First-principles data

formula	space group	method	remark	highest optical phonon frequency at Γ [cm⁻¹]
Fe3(SO4)2(OH)5·2H2O	P1	r2SCAN+U+rVV10	without LO-TO splitting	3713
Pb2CrO5	C2/m	r²SCAN	without LO-TO splitting	907
Cs2CO3	P63/mmc	r²SCAN	has imaginary modes; without LO-TO splitting	1394
SiS	Cmc2_1	r2SCAN+rVV10	without LO-TO splitting	596